tetragonal Li4NI (P4/nmm) by DFT (LDA) → volume 19 Å³ per atom
LiLu2OsO6 (P21/c) by hybrid DFT (HSE06) → net moment 0.3 μB per atom
tetragonal pentatungsten trisilicide (I4/mcm), pressure: 6 GPa by PET-OMat-S (machine-learned potential) → volume 14 Å³ per atom
trigonal Zr3CN2 (P-3m1) by DFT (r2SCAN) → volume 12 Å³ per atom
rhombohedral Au2Ag3 (R-3m), lattice parameters set to Pt2Ag3 values by DFT-PBEsol → density of states within about 0.2 eV of the Fermi level 0.255 states/eV per atom
tetragonal TiFe2Al (P4/mmm) by PBEsol+SOC → net moment 0.1 μB per atom [lab value: TiFe2Al (phase not stated): saturation moment per atom = 0.0275 μB (4.2 K)]
tetragonal LaW2SiGeC (P4mm), lattice parameters set to LaCr2SiGeC values by DFT (r2SCAN) → elastic constant C33 305.6 GPa, elastic constant C44 112.7 GPa, Poisson's ratio (Hill average) 0.271, longitudinal speed of sound in a polycrystal 6.174 km/s, transverse speed of sound in a polycrystal 3.463 km/s, elastic Debye temperature 461.3 K
monoclinic Ti5FeSn2O (Cm) by DFT (r2SCAN) → mean distance from the Fe site to its first shell of neighbours 2.202 Å